Relaxed structures from a DFT study of Cr on Si's site at the C core of the basal 90° Shockley partial in SiC (P63mc)

They can include metastable forms and reference structures, such as a clean host or a free molecule. Learned potentials proposed many of the starting structures, and made any amorphous part.

The defect in the dipole's cell (C448CrSi447, charge -2, net moment 4 μB), relaxed in r2SCAN:
896
Lattice="19.5304 -20.1947 -1.4829 17.7455 20.1947 1.5496 0 0 12.3107" pbc="T T T"
C 7.019 -2.974 -0.07
Si 5.342 -2.25 -0.091
C 19.107 -17.969 -0.023
Si 20.905 -17.346 -0.025
C 20.987 -15.45 -0.004
C 15.692 -15.425 -0.004
Si 17.464 -14.802 -0.001
Si 22.78 -14.827 0.002
C 17.501 -12.908 0.017
C 22.816 -12.92 0.025
Si 15.736 -12.278 0.019
Si 21.043 -12.286 0.023
Si 26.391 -12.309 0.047
C 10.428 -10.42 0.026
C 15.736 -10.398 0.034
C 21.052 -10.39 0.039
Si 13.962 -9.781 0.035
Si 19.272 -9.759 0.04
Si 24.62 -9.743 0.048
C 8.647 -7.957 0.008
Si 10.42 -7.36 0.038
C 31.814 -5.314 0.033
Si 6.94 -4.85 -0.025
Si 28.18 -4.562 0.04
C 33.741 -2.81 0.005
C 28.171 -2.592 0.014
Si 31.971 -2.145 -0.006
C 26.399 -10.39 0.051
C 13.94 -7.903 0.051
C 19.249 -7.864 0.056
C 24.615 -7.826 0.06
C 29.973 -7.818 0.052
Si 15.695 -7.26 0.057
Si 21.021 -7.228 0.061
Si 26.399 -7.169 0.061
C 10.412 -5.515 0.06
C 15.644 -5.38 0.077
C 20.966 -5.339 0.077
C 26.383 -5.251 0.072
Si 12.14 -4.822 0.077
Si 17.39 -4.727 0.081
Si 22.736 -4.689 0.083
C 12.091 -2.948 0.116
C 17.278 -2.838 0.099
C 22.616 -2.798 0.104
Si 10.332 -2.417 0.145
Si 15.482 -2.217 0.111
Si 20.789 -2.185 0.101
Si 26.216 -2.063 0.11
C 15.275 -0.335 0.121
C 20.566 -0.303 0.114
Si 18.763 0.321 0.109
C 25.812 -0.221 0.233
Si 13.435 0.267 0.181
Si 24.034 0.364 0.154
C 9.915 -0.602 0.383
C 8.372 -0.551 1.127
C 2.937 -0.318 1.422
C 29.642 -0.189 1.376
Si 4.77 0.292 1.379
C 4.942 2.185 1.439
Si 6.788 2.762 1.449
Si 18.247 -17.334 1.518
C 23.66 -15.471 1.537
C 18.331 -15.441 1.535
Si 14.833 -14.779 1.538
Si 20.112 -14.812 1.538
Si 7.767 -7.353 1.541
C 7.781 -5.499 1.526
C 4.44 -2.877 1.456
C 31.004 -2.757 1.544
Si 7.906 -2.386 1.455
Si 2.718 -2.213 1.46
Si 34.673 -2.183 1.538
Si 29.211 -2.036 1.522
C 34.889 -0.291 1.509
Si 36.688 0.333 1.515
Si 31.417 0.384 1.466
C 31.591 2.275 1.517
Si 33.361 2.88 1.526
Si 28.165 3.011 1.535
C 6.824 4.677 1.5
C 28.179 4.865 1.55
Si 29.948 5.445 1.549
C 12.207 9.785 1.55
Si 10.429 10.446 1.543
C 15.8 12.311 1.533
C 21.1 12.282 1.537
Si 17.585 12.932 1.531
Si 22.873 12.886 1.538
Si 12.242 12.98 1.531
C 17.646 14.824 1.512
C 22.912 14.763 1.517
Si 14.1 15.488 1.51
Si 19.437 15.452 1.507
C 19.557 17.349 1.479
Si 17.814 17.996 1.481
C 14.858 -12.895 1.555
C 20.152 -12.913 1.558
C 25.49 -12.942 1.578
Si 13.091 -12.276 1.556
Si 18.384 -12.283 1.559
Si 23.715 -12.293 1.569
C 13.088 -10.409 1.57
C 18.388 -10.394 1.575
C 23.725 -10.387 1.582
Si 11.312 -9.81 1.568
Si 16.612 -9.765 1.577
Si 21.942 -9.753 1.582
Si 27.291 -9.74 1.593
C 11.301 -7.949 1.578
C 16.587 -7.877 1.594
C 21.927 -7.849 1.597
C 27.296 -7.812 1.598
Si 13.052 -7.297 1.592
Si 18.35 -7.242 1.598
Si 23.706 -7.205 1.601
Si 29.079 -7.161 1.59
C 13.017 -5.426 1.617
C 18.293 -5.356 1.617
C 23.663 -5.308 1.617
C 29.093 -5.229 1.58
Si 9.545 -4.919 1.602
Si 14.753 -4.754 1.621
Si 20.051 -4.712 1.62
Si 30.925 -4.653 1.57
Si 25.444 -4.638 1.619
C 14.658 -2.874 1.647
C 19.93 -2.821 1.638
C 25.346 -2.744 1.647
Si 18.121 -2.201 1.64
Si 23.482 -2.151 1.646
C 10.485 2.188 1.609
C 15.933 2.201 1.636
C 21.244 2.229 1.629
C 26.429 2.386 1.622
Si 12.276 2.762 1.623
Si 17.693 2.834 1.626
Si 22.985 2.872 1.627
C 12.241 4.685 1.594
C 17.612 4.726 1.601
C 22.919 4.759 1.601
Si 8.631 5.295 1.56
Si 14.017 5.334 1.595
Si 19.376 5.362 1.598
Si 24.664 5.424 1.591
C 8.636 7.23 1.554
C 13.993 7.246 1.574
C 19.338 7.257 1.578
C 24.642 7.297 1.577
C 29.954 7.317 1.564
Si 12.204 7.869 1.566
Si 17.557 7.878 1.574
Si 22.869 7.89 1.576
Si 28.179 7.915 1.567
C 17.55 9.771 1.556
C 22.856 9.763 1.562
Si 15.776 10.409 1.551
Si 21.089 10.395 1.556
Si 26.397 10.375 1.567
C 9.564 -3.093 1.662
Si 12.876 -2.253 1.66
C 12.649 -0.412 1.701
C 17.916 -0.317 1.651
C 23.199 -0.278 1.683
Si 16.098 0.305 1.662
Si 21.409 0.336 1.656
Si 26.631 0.529 1.809
Cr 10.624 0.167 1.983
Si 7.532 0.201 2.788
C 5.625 -0.361 2.885
Si 28.818 0.54 2.885
Si 6.936 -4.856 3.049
C 7.012 -2.986 3.002
Si 5.338 -2.251 2.982
C 32.251 -0.261 3.014
Si 2.079 0.32 2.97
Si 34.041 0.348 3.045
C 7.689 2.102 2.984
C 2.245 2.213 2.991
Si 4.061 2.825 2.986
Si 5.935 5.332 3.039
Si 22.073 15.422 3.047
Si 16.78 15.466 3.047
C 16.899 17.363 3.024
C 19.107 -17.97 3.054
Si 20.905 -17.346 3.052
C 20.986 -15.451 3.074
C 15.692 -15.425 3.073
Si 17.464 -14.803 3.077
Si 22.779 -14.827 3.079
C 17.5 -12.908 3.095
C 22.816 -12.92 3.102
Si 15.736 -12.277 3.096
Si 21.043 -12.286 3.101
Si 26.39 -12.309 3.125
C 10.428 -10.42 3.104
C 15.736 -10.398 3.112
C 21.052 -10.39 3.117
C 26.398 -10.39 3.128
Si 13.961 -9.78 3.112
Si 19.272 -9.759 3.118
Si 24.619 -9.743 3.125
C 8.647 -7.956 3.086
C 13.94 -7.902 3.129
C 19.249 -7.864 3.134
C 24.615 -7.827 3.137
C 29.973 -7.818 3.13
Si 10.419 -7.358 3.116
Si 15.694 -7.259 3.136
Si 21.021 -7.228 3.138
Si 26.399 -7.169 3.139
C 10.409 -5.512 3.141
C 26.383 -5.251 3.15
C 31.815 -5.314 3.111
Si 28.18 -4.562 3.117
C 33.741 -2.811 3.082
C 28.171 -2.592 3.091
Si 31.971 -2.145 3.072
C 34.21 2.24 3.063
C 29.01 2.396 3.057
Si 9.552 2.694 3.121
Si 30.765 2.938 3.061
C 9.523 4.647 3.123
C 14.932 4.71 3.139
C 20.273 4.737 3.141
C 25.545 4.827 3.131
C 30.814 4.815 3.084
Si 11.319 5.299 3.123
Si 16.705 5.351 3.136
Si 22.029 5.377 3.136
Si 27.301 5.459 3.097
C 11.31 7.228 3.107
C 16.67 7.252 3.116
C 21.994 7.265 3.118
C 27.294 7.322 3.104
Si 9.531 7.871 3.094
Si 14.884 7.874 3.11
Si 20.219 7.881 3.114
Si 25.519 7.906 3.113
C 9.537 9.796 3.083
C 14.882 9.775 3.093
C 20.207 9.766 3.097
C 25.51 9.768 3.107
Si 13.104 10.421 3.087
Si 18.438 10.403 3.092
Si 23.738 10.382 3.099
C 13.127 12.332 3.072
C 18.458 12.299 3.073
C 23.739 12.256 3.082
Si 14.92 12.947 3.069
Si 20.235 12.917 3.071
C 14.978 14.842 3.051
C 20.291 14.806 3.05
C 15.643 -5.379 3.158
C 20.966 -5.339 3.155
Si 12.131 -4.807 3.156
Si 17.388 -4.726 3.159
Si 22.736 -4.689 3.16
C 12.068 -2.921 3.198
C 17.274 -2.836 3.179
C 22.615 -2.798 3.182
Si 10.294 -2.384 3.239
Si 15.474 -2.216 3.186
Si 20.789 -2.185 3.179
Si 26.216 -2.062 3.187
C 15.252 -0.333 3.215
C 20.565 -0.303 3.193
Si 13.395 0.27 3.226
Si 18.761 0.321 3.188
Si 24.034 0.364 3.231
C 13.231 2.17 3.179
C 18.6 2.215 3.168
C 23.862 2.258 3.17
Si 15.004 2.812 3.167
Si 20.352 2.849 3.164
Si 25.57 2.959 3.159
C 25.812 -0.221 3.311
C 9.725 -0.582 3.682
C 8.236 -0.593 4.268
C 4.438 -2.879 4.534
Si 2.716 -2.214 4.537
C 2.933 -0.319 4.5
C 29.643 -0.189 4.454
Si 4.764 0.289 4.453
Si 31.418 0.384 4.543
C 4.94 2.182 4.518
Si 6.784 2.763 4.526
C 18.013 19.892 4.534
Si 18.247 -17.334 4.596
C 23.658 -15.471 4.615
C 18.331 -15.441 4.613
Si 14.833 -14.779 4.615
Si 20.112 -14.813 4.616
C 14.858 -12.895 4.632
C 20.152 -12.913 4.636
Si 13.091 -12.276 4.634
Si 18.384 -12.283 4.637
Si 23.714 -12.293 4.647
C 13.087 -10.409 4.647
Si 11.312 -9.81 4.645
Si 7.765 -7.355 4.619
C 7.774 -5.502 4.606
Si 30.926 -4.653 4.647
C 31.004 -2.756 4.621
Si 7.86 -2.416 4.553
Si 34.673 -2.184 4.615
Si 29.211 -2.036 4.599
C 34.889 -0.291 4.587
Si 36.688 0.333 4.592
C 31.591 2.275 4.594
Si 33.361 2.88 4.604
Si 28.165 3.011 4.613
C 6.821 4.677 4.577
C 28.179 4.865 4.627
Si 8.628 5.295 4.639
Si 29.947 5.445 4.626
C 8.634 7.23 4.634
C 29.954 7.317 4.642
Si 12.203 7.868 4.643
Si 28.179 7.916 4.644
C 12.206 9.783 4.628
C 17.55 9.771 4.634
C 22.855 9.763 4.64
Si 10.429 10.445 4.621
Si 15.776 10.409 4.628
Si 21.089 10.394 4.633
Si 26.397 10.376 4.645
C 15.8 12.311 4.61
C 21.099 12.281 4.614
Si 17.585 12.932 4.608
Si 22.872 12.884 4.616
Si 12.242 12.98 4.608
C 17.646 14.824 4.589
C 22.908 14.76 4.594
Si 14.1 15.488 4.587
Si 19.437 15.452 4.584
C 19.557 17.348 4.555
Si 17.815 17.996 4.557
C 25.488 -12.942 4.656
C 18.388 -10.394 4.653
C 23.725 -10.387 4.66
Si 16.612 -9.765 4.654
Si 21.942 -9.752 4.66
Si 27.291 -9.74 4.67
C 11.3 -7.949 4.655
C 16.587 -7.877 4.672
C 21.927 -7.849 4.675
C 27.296 -7.812 4.675
Si 13.05 -7.295 4.668
Si 18.35 -7.242 4.676
Si 23.706 -7.205 4.679
Si 29.08 -7.161 4.667
C 13.013 -5.421 4.691
C 18.293 -5.356 4.694
C 23.664 -5.308 4.694
C 29.093 -5.229 4.657
Si 9.538 -4.921 4.682
Si 14.746 -4.749 4.698
Si 20.051 -4.712 4.698
Si 25.444 -4.638 4.697
C 14.642 -2.858 4.725
C 19.929 -2.821 4.716
C 25.346 -2.744 4.724
Si 12.853 -2.252 4.743
Si 18.12 -2.2 4.717
Si 23.483 -2.151 4.724
C 17.913 -0.316 4.73
Si 16.096 0.308 4.739
Si 21.409 0.336 4.733
C 10.509 2.102 4.731
C 15.931 2.203 4.712
C 21.244 2.229 4.706
C 26.429 2.386 4.7
Si 12.298 2.769 4.71
Si 17.693 2.835 4.703
Si 22.986 2.872 4.704
C 12.235 4.677 4.673
C 17.612 4.726 4.679
C 22.919 4.759 4.678
Si 14.017 5.331 4.671
Si 19.376 5.362 4.675
Si 24.664 5.424 4.668
C 13.991 7.243 4.652
C 19.338 7.257 4.656
C 24.642 7.297 4.654
Si 17.557 7.878 4.652
Si 22.869 7.889 4.654
C 9.539 -3.096 4.751
C 12.555 -0.374 4.816
C 23.2 -0.278 4.761
Si 26.632 0.529 4.886
Si 10.683 0.197 4.979
Si 7.464 0.191 5.862
C 5.601 -0.365 5.977
Si 2.076 0.32 6.049
Si 28.818 0.54 5.962
C 19.107 -17.97 6.132
Si 20.904 -17.346 6.13
Si 6.93 -4.864 6.135
C 6.994 -2.999 6.098
Si 5.325 -2.259 6.068
Si 31.971 -2.145 6.15
C 32.251 -0.261 6.092
Si 34.042 0.348 6.123
C 7.68 2.1 6.059
C 2.243 2.213 6.07
C 34.21 2.24 6.141
C 29.01 2.396 6.135
Si 4.059 2.824 6.063
Si 30.765 2.938 6.139
Si 5.933 5.333 6.116
C 13.127 12.332 6.149
Si 14.92 12.947 6.146
Si 20.234 12.917 6.149
C 14.978 14.842 6.129
C 20.289 14.805 6.128
Si 22.071 15.42 6.125
Si 16.78 15.466 6.124
C 16.9 17.363 6.102
C 20.986 -15.451 6.151
C 15.692 -15.425 6.151
Si 17.464 -14.803 6.155
Si 22.779 -14.827 6.157
C 17.5 -12.908 6.172
C 22.815 -12.92 6.18
Si 15.736 -12.277 6.174
Si 21.043 -12.286 6.178
Si 26.389 -12.31 6.202
C 10.428 -10.42 6.181
C 15.735 -10.398 6.189
C 21.052 -10.39 6.195
C 26.399 -10.391 6.206
Si 13.961 -9.78 6.189
Si 19.272 -9.759 6.195
Si 24.619 -9.743 6.203
C 8.647 -7.957 6.164
C 13.939 -7.901 6.204
C 19.249 -7.864 6.212
C 24.615 -7.827 6.215
C 29.973 -7.818 6.207
Si 10.419 -7.359 6.194
Si 15.694 -7.257 6.212
Si 21.021 -7.228 6.216
Si 26.4 -7.169 6.217
C 10.41 -5.512 6.218
C 15.641 -5.375 6.232
C 20.966 -5.338 6.233
C 26.384 -5.251 6.227
C 31.815 -5.314 6.188
Si 12.133 -4.813 6.235
Si 17.388 -4.726 6.236
Si 22.736 -4.689 6.238
Si 28.18 -4.562 6.195
C 33.741 -2.81 6.16
C 28.171 -2.592 6.169
C 18.6 2.216 6.245
C 23.862 2.258 6.247
Si 9.544 2.696 6.218
Si 15.014 2.817 6.247
Si 20.353 2.849 6.241
Si 25.571 2.959 6.237
C 9.524 4.634 6.197
C 14.933 4.712 6.217
C 20.273 4.737 6.218
C 25.545 4.827 6.208
C 30.814 4.815 6.161
Si 11.318 5.298 6.204
Si 16.706 5.352 6.213
Si 22.03 5.378 6.214
Si 27.301 5.459 6.174
C 11.309 7.225 6.185
C 16.67 7.253 6.193
C 21.994 7.265 6.195
C 27.294 7.322 6.182
Si 9.53 7.872 6.171
Si 14.883 7.873 6.188
Si 20.219 7.88 6.192
Si 25.519 7.906 6.19
C 9.537 9.796 6.161
C 14.882 9.774 6.17
C 20.206 9.765 6.175
C 25.51 9.768 6.184
Si 13.104 10.42 6.164
Si 18.438 10.402 6.169
Si 23.737 10.381 6.177
C 18.457 12.299 6.15
C 23.737 12.254 6.16
C 12.072 -2.928 6.278
C 17.271 -2.835 6.255
C 22.616 -2.798 6.26
Si 10.306 -2.393 6.311
Si 15.473 -2.217 6.264
Si 20.789 -2.185 6.256
Si 26.216 -2.062 6.265
C 15.245 -0.333 6.288
C 20.565 -0.303 6.27
Si 13.413 0.28 6.328
Si 18.762 0.322 6.264
Si 24.035 0.364 6.309
C 13.241 2.174 6.264
C 25.813 -0.221 6.388
C 9.873 -0.566 6.644
C 8.291 -0.56 7.293
C 29.643 -0.189 7.531
Si 4.754 0.291 7.538
C 4.431 -2.88 7.618
Si 7.884 -2.395 7.614
Si 2.712 -2.214 7.618
C 2.928 -0.319 7.582
Si 31.418 0.384 7.621
C 4.937 2.184 7.596
Si 6.78 2.767 7.603
C 19.556 17.348 7.634
Si 17.814 17.996 7.636
C 18.011 19.891 7.613
Si 18.247 -17.334 7.674
C 23.658 -15.47 7.693
C 18.331 -15.441 7.69
Si 14.833 -14.779 7.693
Si 20.112 -14.812 7.694
C 14.858 -12.895 7.71
C 20.152 -12.912 7.714
C 25.488 -12.941 7.733
Si 13.091 -12.276 7.711
Si 18.384 -12.283 7.714
Si 23.713 -12.292 7.724
C 13.088 -10.409 7.724
C 18.388 -10.394 7.731
C 23.725 -10.386 7.738
Si 11.312 -9.811 7.723
Si 16.612 -9.765 7.731
Si 21.942 -9.752 7.737
Si 27.291 -9.74 7.748
C 11.301 -7.95 7.732
C 16.587 -7.876 7.748
Si 7.767 -7.356 7.698
Si 13.052 -7.297 7.745
Si 29.08 -7.161 7.745
C 7.778 -5.502 7.685
C 29.093 -5.229 7.735
Si 30.926 -4.653 7.725
C 31.004 -2.756 7.699
Si 34.673 -2.184 7.693
Si 29.211 -2.036 7.677
C 34.889 -0.291 7.665
Si 36.689 0.333 7.671
C 31.591 2.275 7.672
Si 33.361 2.88 7.682
Si 28.165 3.011 7.691
C 6.82 4.68 7.654
C 28.179 4.865 7.705
Si 8.627 5.292 7.716
Si 24.665 5.424 7.746
Si 29.947 5.445 7.704
C 8.635 7.227 7.71
C 13.991 7.243 7.729
C 19.338 7.257 7.734
C 24.642 7.297 7.732
C 29.954 7.317 7.72
Si 12.203 7.867 7.721
Si 17.557 7.878 7.729
Si 22.869 7.889 7.732
Si 28.179 7.915 7.722
C 12.206 9.783 7.705
C 17.55 9.771 7.711
C 22.855 9.762 7.718
Si 10.43 10.446 7.698
Si 15.776 10.408 7.706
Si 21.088 10.393 7.711
Si 26.397 10.375 7.722
C 15.8 12.311 7.688
C 21.097 12.279 7.692
Si 17.584 12.932 7.686
Si 22.869 12.882 7.694
Si 12.242 12.98 7.686
C 17.645 14.824 7.667
C 22.903 14.755 7.674
Si 14.101 15.488 7.665
Si 19.436 15.451 7.662
C 21.927 -7.849 7.752
C 27.296 -7.812 7.753
Si 18.35 -7.242 7.753
Si 23.706 -7.205 7.756
C 13.016 -5.425 7.768
C 18.292 -5.355 7.771
C 23.664 -5.308 7.772
Si 9.541 -4.918 7.758
Si 14.748 -4.75 7.776
Si 20.051 -4.712 7.775
Si 25.445 -4.638 7.774
C 9.553 -3.09 7.823
C 14.647 -2.859 7.803
C 19.93 -2.821 7.793
C 25.347 -2.744 7.802
Si 12.861 -2.256 7.825
Si 18.12 -2.2 7.794
Si 23.483 -2.151 7.801
C 17.913 -0.316 7.804
C 23.201 -0.278 7.838
Si 16.099 0.308 7.817
Si 21.411 0.337 7.81
C 10.509 2.092 7.805
C 15.935 2.203 7.79
C 21.244 2.23 7.783
C 26.429 2.386 7.777
Si 12.301 2.77 7.794
Si 17.697 2.836 7.781
Si 22.986 2.872 7.782
C 12.235 4.677 7.752
C 17.612 4.727 7.757
C 22.919 4.759 7.756
Si 14.018 5.332 7.751
Si 19.377 5.363 7.753
C 12.575 -0.374 7.902
Si 26.632 0.529 7.964
Si 10.702 0.19 8.061
Si 7.494 0.206 8.922
C 5.618 -0.361 9.046
Si 28.818 0.54 9.04
Si 5.334 -2.254 9.142
Si 2.076 0.321 9.13
C 7.685 2.108 9.133
C 2.243 2.213 9.148
Si 4.059 2.826 9.142
C 19.107 -17.969 9.21
Si 20.904 -17.345 9.209
C 20.986 -15.45 9.229
C 15.692 -15.425 9.229
Si 17.464 -14.803 9.232
Si 22.779 -14.826 9.235
C 8.647 -7.957 9.242
Si 6.935 -4.855 9.209
C 7.008 -2.983 9.165
C 33.741 -2.81 9.238
C 28.171 -2.592 9.247
Si 31.971 -2.145 9.227
C 32.251 -0.261 9.17
Si 34.041 0.348 9.201
C 34.21 2.24 9.219
C 29.01 2.396 9.213
Si 30.765 2.938 9.216
C 30.814 4.815 9.239
Si 5.932 5.335 9.194
Si 9.53 7.874 9.248
C 9.537 9.797 9.237
C 14.882 9.775 9.247
Si 13.105 10.421 9.241
Si 18.437 10.402 9.247
C 13.127 12.332 9.227
C 18.457 12.298 9.228
C 23.738 12.254 9.238
Si 14.92 12.947 9.224
Si 20.233 12.916 9.227
C 14.978 14.842 9.207
C 20.288 14.805 9.207
Si 22.069 15.419 9.205
Si 16.78 15.466 9.203
C 16.9 17.363 9.18
C 17.501 -12.908 9.25
C 22.816 -12.919 9.258
Si 15.736 -12.278 9.251
Si 21.043 -12.286 9.256
Si 26.389 -12.307 9.279
C 10.428 -10.421 9.259
C 15.736 -10.398 9.267
C 21.052 -10.39 9.272
C 26.398 -10.389 9.284
Si 13.962 -9.781 9.267
Si 19.272 -9.759 9.273
Si 24.619 -9.742 9.28
C 13.94 -7.903 9.282
C 19.249 -7.864 9.289
C 24.615 -7.826 9.293
C 29.973 -7.818 9.285
Si 10.42 -7.361 9.271
Si 15.694 -7.259 9.289
Si 21.021 -7.228 9.293
Si 26.399 -7.169 9.294
C 10.412 -5.515 9.292
C 15.643 -5.377 9.31
C 20.966 -5.339 9.31
C 26.383 -5.251 9.305
C 31.815 -5.314 9.266
Si 12.137 -4.818 9.312
Si 17.389 -4.726 9.314
Si 22.736 -4.689 9.315
Si 28.18 -4.562 9.273
C 17.275 -2.836 9.332
C 22.616 -2.798 9.337
Si 15.478 -2.217 9.343
Si 20.79 -2.185 9.333
Si 26.216 -2.062 9.343
C 20.567 -0.303 9.345
Si 18.766 0.322 9.34
C 13.244 2.173 9.342
C 18.602 2.216 9.322
C 23.862 2.258 9.325
Si 9.548 2.696 9.299
Si 15.016 2.817 9.327
Si 20.354 2.849 9.319
Si 25.57 2.959 9.315
C 9.526 4.635 9.271
C 14.934 4.712 9.295
C 20.273 4.737 9.296
C 25.545 4.827 9.286
Si 11.32 5.3 9.284
Si 16.707 5.352 9.291
Si 22.03 5.378 9.292
Si 27.301 5.459 9.252
C 11.309 7.227 9.262
C 16.67 7.253 9.271
C 21.994 7.265 9.273
C 27.294 7.322 9.259
Si 14.883 7.874 9.266
Si 20.219 7.88 9.27
Si 25.519 7.906 9.268
C 20.206 9.765 9.253
C 25.51 9.768 9.262
Si 23.737 10.381 9.255
C 12.082 -2.935 9.354
Si 10.319 -2.402 9.389
C 15.256 -0.333 9.366
Si 13.427 0.278 9.415
Si 24.035 0.364 9.387
C 25.812 -0.221 9.466
C 9.9 -0.568 9.695
C 8.313 -0.555 10.349
C 29.642 -0.189 10.609
Si 4.771 0.293 10.616
C 4.44 -2.876 10.694
Si 7.897 -2.389 10.685
Si 2.717 -2.213 10.695
C 2.938 -0.318 10.659
C 34.888 -0.291 10.743
Si 36.687 0.333 10.749
Si 31.417 0.384 10.699
C 4.941 2.185 10.673
C 31.591 2.275 10.75
Si 6.783 2.769 10.681
C 6.821 4.682 10.73
C 17.645 14.824 10.745
Si 14.1 15.488 10.743
Si 19.436 15.452 10.741
C 19.556 17.348 10.714
Si 17.813 17.996 10.715
C 18.011 19.892 10.692
Si 18.247 -17.333 10.751
C 23.66 -15.47 10.77
C 18.331 -15.441 10.768
Si 14.833 -14.779 10.771
Si 20.112 -14.812 10.772
C 14.858 -12.895 10.788
C 20.152 -12.912 10.791
C 25.49 -12.941 10.812
Si 13.091 -12.276 10.789
Si 18.384 -12.283 10.792
Si 23.715 -12.293 10.802
C 13.088 -10.409 10.803
C 18.388 -10.394 10.808
C 23.725 -10.386 10.816
Si 11.312 -9.811 10.8
Si 16.613 -9.766 10.809
Si 21.942 -9.752 10.815
Si 27.291 -9.739 10.826
C 11.302 -7.95 10.81
C 16.587 -7.877 10.825
C 21.927 -7.849 10.83
C 27.296 -7.812 10.831
Si 7.766 -7.354 10.775
Si 13.053 -7.3 10.823
Si 18.35 -7.242 10.83
Si 23.706 -7.205 10.834
Si 29.079 -7.161 10.823
C 7.779 -5.5 10.76
C 13.019 -5.43 10.845
C 18.293 -5.356 10.848
C 23.663 -5.308 10.849
C 29.093 -5.229 10.813
Si 9.543 -4.924 10.832
Si 30.926 -4.653 10.803
C 31.004 -2.756 10.777
Si 34.673 -2.183 10.771
Si 29.211 -2.036 10.755
Si 33.361 2.88 10.759
Si 28.165 3.011 10.768
C 12.236 4.678 10.83
C 17.613 4.727 10.834
C 22.919 4.759 10.834
C 28.179 4.865 10.783
Si 8.627 5.302 10.79
Si 14.018 5.332 10.829
Si 19.378 5.363 10.831
Si 24.665 5.424 10.824
Si 29.948 5.445 10.782
C 8.634 7.234 10.783
C 13.991 7.243 10.807
C 19.338 7.257 10.812
C 24.642 7.296 10.81
C 29.954 7.317 10.797
Si 12.203 7.869 10.799
Si 17.558 7.879 10.807
Si 22.869 7.889 10.809
Si 28.179 7.915 10.8
C 12.207 9.784 10.782
C 17.55 9.771 10.789
C 22.855 9.763 10.795
Si 10.429 10.446 10.776
Si 15.776 10.409 10.783
Si 21.088 10.394 10.789
Si 26.397 10.375 10.8
C 15.8 12.311 10.766
C 21.099 12.281 10.77
Si 17.584 12.932 10.764
Si 22.871 12.884 10.772
Si 12.242 12.98 10.764
C 22.908 14.76 10.751
Si 14.751 -4.752 10.854
Si 20.052 -4.712 10.853
Si 25.444 -4.638 10.852
C 9.558 -3.101 10.892
C 14.653 -2.863 10.88
C 19.932 -2.821 10.87
C 25.346 -2.744 10.88
Si 12.868 -2.259 10.902
Si 18.124 -2.2 10.872
Si 23.483 -2.151 10.879
C 17.923 -0.316 10.879
C 23.2 -0.278 10.916
Si 16.111 0.307 10.895
Si 21.409 0.336 10.888
C 10.509 2.094 10.876
C 15.937 2.203 10.868
C 21.244 2.229 10.862
C 26.429 2.386 10.855
Si 12.303 2.768 10.874
Si 17.697 2.836 10.859
Si 22.986 2.872 10.86
C 12.588 -0.379 10.972
Si 26.631 0.529 11.043
Si 10.721 0.191 11.141
Si 7.528 0.214 12.004
C 5.639 -0.359 12.126
Si 28.818 0.54 12.118
C 32.251 -0.261 12.248
Si 2.079 0.321 12.205
C 7.692 2.115 12.208
C 2.244 2.214 12.225
Si 4.061 2.826 12.22
Si 34.041 0.348 12.278
C 34.21 2.24 12.297
C 29.01 2.396 12.291
Si 30.765 2.938 12.294
C 9.522 4.658 12.336
C 30.814 4.815 12.317
Si 5.935 5.333 12.272
Si 27.301 5.459 12.33
C 11.311 7.231 12.339
C 16.671 7.253 12.348
C 27.294 7.322 12.337
Si 9.531 7.873 12.325
Si 14.884 7.875 12.344
Si 20.219 7.881 12.348
Si 25.519 7.906 12.346
C 9.537 9.797 12.315
C 14.882 9.776 12.325
C 20.207 9.766 12.331
C 25.51 9.768 12.34
Si 13.104 10.421 12.319
Si 18.438 10.403 12.325
Si 23.737 10.382 12.332
C 13.127 12.333 12.305
C 18.458 12.299 12.306
C 23.738 12.255 12.315
Si 14.92 12.947 12.302
Si 20.235 12.917 12.305
C 14.978 14.842 12.285
C 20.291 14.806 12.284
Si 22.073 15.422 12.282
Si 16.779 15.466 12.28
C 16.899 17.363 12.258
C 13.246 2.169 12.416
C 18.6 2.215 12.401
C 23.862 2.258 12.403
Si 9.555 2.723 12.372
Si 15.011 2.815 12.403
Si 20.353 2.849 12.397
Si 25.57 2.959 12.392
C 14.935 4.713 12.372
C 20.273 4.737 12.374
C 25.545 4.827 12.364
Si 11.32 5.304 12.361
Si 16.706 5.352 12.369
Si 22.03 5.377 12.37
C 21.994 7.265 12.351
C 18.012 19.892 13.768
